Task: estimate the TPSS result for Ti3CoPd2Ge3 [Amm2] (remark: doubtful: it includes the strain energy of another functional's geometry).
Answer: formation enthalpy -0.69 eV per atom

Q: What does OFR2 give for tetragonal CrIr2Ni9 [No. 123] (remark: doubtful: it includes the strain energy of another functional's geometry)?
A: The formation enthalpy is 0.05 eV per atom.

Task: estimate the PBEsol result for hexagonal PtTe [No. 194].
Answer: DOS within ~0.2 eV of E_F 0.537 states/eV per atom and mean Fermi speed 6.741 10⁵ m/s

Q: What does DD-RSH-CAM give for monoclinic In2SnCl4 [No. 12]?
A: The theoretical energy band gap is 3.33 eV.

Task: estimate the PBEsol result for CsTlIn2ICl3 [Pm].
Answer: theoretical min. direct gap 2.206 eV

Q: What does PBEsol give for tetragonal HfIrGa5 [No. 123]?
A: The stiffness matrix element C33 is 201.0 GPa, the stiffness matrix element C44 is 50.33 GPa, the Poisson's ratio (Voigt–Reuss–Hill average) is 0.328, the polycrystalline longitudinal sound velocity is 4.314 km/s, the transverse elastic wave velocity in the polycrystal is 2.182 km/s and the Debye temperature from elastic constants is 284.9 K.

Task: estimate the BEEF-vdW result for tetragonal In3GaAs3P [No. 123].
Answer: volume per atom 22.7 Å3/atom

Task: estimate the MACE-MPA-0 (machine-learned potential) result for NbTa [Cmmm].
Answer: volume per atom 18.3 Å3/atom